Computed values

compound & space group & case & method & remark & result \\
\hline
WMoN2 & P3m1 & - & PBE & - & electronic density of states near the Fermi level (within about 0.4 eV) 0.463 states/eV per atom \\
AgPdSn & I4/mmm & - & PET-OMat-S (machine-learned potential) & without LO-TO splitting & highest phonon wavenumber at q = 0 (without LO–TO splitting) 177 1/cm \\
ThCu$_2$Si$_2$ & I4/mmm & - & AM05 & doubtful: it includes the strain energy of another functional's geometry & formation enthalpy -0.65 eV/atom \\
SrAgMnAs$_2$ & I$\bar{4}$m2 & - & PBEsol & - & formation enthalpy -0.47 eV/atom \\
Mg$_2$CdAsP & Pmm2 & -3.6% uniaxial strain along [010] & PBEsol & - & strain-induced change in total energy 8.131 meV per atom; σ$_{uniaxial}$ (tensile > 0) -3.637 GPa \\
CsRbTeI$_6$ & F$\bar{4}$3m & +4.5% uniaxial strain along [001] & SCAN & doubtful & hole effective mass (harmonic mean over directions) 0.756 m0 \\
HfTiVN$_3$ & P3m1 & - & r2SCAN & doubtful: it includes the strain energy of another functional's geometry & formation enthalpy -1.61 eV/atom \\
Nb$_4$CN$_3$ & P$\bar{3}$m1 & - & PBE & - & average volume per atom 10.9 Å³/atom \\